Calculations on the Mo2N (fcc metal with ordered N in half of its octahedral holes)(001) / bcc W(110) junction (listed from the bottom up, matched at 3:8 surface cells, strained by up to 2.7%, each crystal's close-packed rows turned from the last one's by 8°) with DFT-PBEsol (remark: the same calculation in r2SCAN missed its lab check; an idealized interface) yield a work of adhesion between Mo2N (bottom) and W (top) of 4.16 J/m2.
Calculations on the complex formed by a zirconium-for-indium substitution and a nitrogen-for-oxygen substitution in bixbyite In2O3 (defect charge 0, In site with CN = 6, host d(In–O) = 2.13–2.23 Å) with DFT (r2SCAN) (remark: such values missed their lab check, which had only other elements) yield a mean initial-state In 3d binding energy shift of 2 atoms at 2.6 Å from the defect centre, relative to the pristine crystal of -0.12 eV, an In 3d binding energy shift relative to defect-free bulk in the initial-state approximation (single atom 2.9 Å from the defect centre) of -0.18 eV, an In 3d binding energy shift relative to defect-free bulk in the initial-state approximation (single atom 3.5 Å from the defect centre) of 0.05 eV and an In 3d binding energy shift relative to defect-free bulk in the initial-state approximation (single atom 3.9 Å from the defect centre) of 0.06 eV.